DFT results

We ran an independent-particle absorption spectrum (r2SCAN, shifted to HSE06's gap) on Tl3BSe3 [P21/m] (gap: HSE06, wavelength: 589, thickness: 500) and found that its theoretical energy of the absorption threshold above the fundamental gap is 0.60 eV, its real refractive index (589 nm) is 3.39 and its double refraction for 589 nm light is 0.537.
We ran an independent-particle absorption spectrum (r2SCAN, shifted to G0W0's gap) on Th2YSiN5 [No. 130] (gap: G0W0, wavelength: 589, thickness: 500) and found that its theoretical energy of the absorption threshold above the fundamental gap is 0.12 eV, its real refractive index (589 nm) is 2.73 and its double refraction for 589 nm light is 0.048.